DFT results

| crystal | space group | case | functional | remark | result |
|---|---|---|---|---|---|
| Ti2TeSe6 | C2/m, monoclinic | sheet, 3-layer | SevenNet-0+D3(BJ) (machine-learned potential) | - | cleavage energy 0.44 J/m² |
| AlZnCu2Se4 | I-42m, tetragonal | neutral zinc monovacancy, calculated in a cell of 32 atoms | GAM | - | density of states within about 0.4 eV of the Fermi level 0.593 states/eV per atom |
| Cd2Al10Ag3Au9Sr6 | P2, monoclinic | two widely spaced dopants | BEEF-vdW | doubtful: it includes the strain energy of another functional's geometry | interaction energy of the pair (negative for attraction) -0.020 eV |
| WV2 | P63/mmc, hexagonal | (10-10)-oriented surface, 12.7 Å thin film | r2SCAN meta-GGA | - | work function 4.54 eV |
| PtNaCsAs2 | Cmcm, orthorhombic | - | AM05 | - | mean electron effective mass 0.42 electron masses |
| Zn6AgPt5 | Cmmm, orthorhombic | (010)-oriented surface, 18.0 Å thin film | vdW-DF2 | doubtful: it includes the strain energy of another functional's geometry | surface energy 0.72 J/m² |
| Mg3Ca | P63/mmc, hexagonal | (10-11)-oriented surface, 3.9 Å thin film | HISS | doubtful | density of states within about 0.2 eV of the Fermi level 0.516 states/eV per atom |
| In5Ge | - | (010) film, about 8 Å thick, with Ga for the outermost In | DFT (PBEsol) | doubtful | density of states within about 0.2 eV of the Fermi level 0.415 states/eV per atom |
| Sc3TiIr4 | P4/mmm | (110) surface, 6.6 Å film | DFT (PBEsol) | - | calculated band gap 0.00 eV |
| Ti4C2O | C2/m, monoclinic | (001)-oriented surface, 13.9 Å thin film | DFT (PBEsol) | - | density of states within about 0.2 eV of the Fermi level 0.573 states/eV per atom |
| KTl | - | (11-20) film, about 11 Å thick | DFT-LDA | - | work function 2.05 eV |
| NiHf2P | P21/m, monoclinic | (010)-oriented surface, 7.1 Å thin film | MS0 | - | calculated band gap 0.00 eV |
| Ge9C | Imm2 | - | PET-MAD-S 1.6 (machine-learned potential) | - | elastic Debye temperature 364.1 K |
| Yb2OS2 | P21/c, monoclinic | (010)-oriented surface, 13.4 Å thin film | HSE06 hybrid DFT | 4f levels left out | calculated band gap 3.47 eV |
| Nb2MoNi | P4/mmm | - | SCAN+rVV10 | - | density of states within about 0.4 eV of the Fermi level 0.892 states/eV per atom |
| BaPt3 | R-3m | (11-20) surface, 9.1 Å film | HSEsol+SOC | doubtful: it includes the strain energy of another functional's geometry | surface energy 1.44 J/m² |
| ZrTa2C3 | I4/mmm | (001) surface, 6.8 Å film | PET-OMAD-S (machine-learned potential) | - | surface energy 1.93 J/m² |
| PtFr2H2 | I4/mmm, tetragonal | palladium on the platinum site, substitution level 1/5 | r2SCAN+rVV10 | - | calculated widest gap near the Fermi level 1.378 eV; calculated gap between filled and empty levels 1.378 eV |
| ZnCaSbH | R-3m, rhombohedral | (11-20)-oriented surface, 4.3 Å thin film | HISS+SOC | - | calculated band gap 2.60 eV |
| PtZr2Si2 | Immm, orthorhombic | - | PET-MAD-S 1.6 (machine-learned potential) | - | formation energy -1.13 eV per atom |
| Rb4FrH5 | Immm, orthorhombic | (100)-oriented surface, 6.4 Å thin film | HSE06 hybrid DFT | - | surface energy 0.26 J/m² |
| Cd7ZnS2Se6 | Pm | As substituting for S (next to 3 Cd and 1 Zn), 1 in 4 | HSEsol | - | calculated gap between filled and empty levels 0.000 eV; net spin moment of the cell 1 μB; largest spin moment on one atom 0.309 μB |
| Ir2RhCo3 | P3m1 | (11-20) surface, 5.3 Å film | HSE06 hybrid DFT | - | net magnetic moment 1.31 μB per atom |
| ReMo3WS10 | Cm, monoclinic | - | HISS | - | density of states within about 0.4 eV of the Fermi level 0.140 states/eV per atom |